First-principles data

Compound, System, Theory, Remark, Result
amorphous HfO2, "reaction Hf-O + H2 → Hf-H + H-O of one molecule with one Hf-O bond, at one 2.17 Å bond picked as typical, with the attacked Hf bonded to 7 O, and the leaving O to 4 Hf at angles of 101°, 106° and 130° to the bond, at the transition state", r2SCAN+rVV10, a learned potential made the glass; the attacked bond doesn't fully break, partial charge of the attacked hafnium from Bader analysis 2.57 e; Bader effective charge of the departing O atom -1.33 e; partial charge (Bader) on the attacking H of the molecule -0.51 e; Bader effective charge of the H atom that undergoes transfer 0.61 e
vitreous Hf2Si2O5N2, "reaction Hf-N + NH3 → Hf-NH2 + H-N of one molecule with one Hf-N bond, at one 2.06 Å bond picked for a low transition state, with the attacked Hf bonded to 3 O and 2 N, and the leaving N to 4 Hf at angles of 94°, 103° and 136° to the bond, at the transition state", r2SCAN+rVV10, a learned potential made the glass; other bonds change too; the attacked bond doesn't fully break, partial charge of the attacked hafnium from Bader analysis 2.55 e; Bader effective charge of the departing N atom -1.66 e; Bader charge on the N atom of the molecule -1.41 e; Bader effective charge of the H atom that undergoes transfer 0.38 e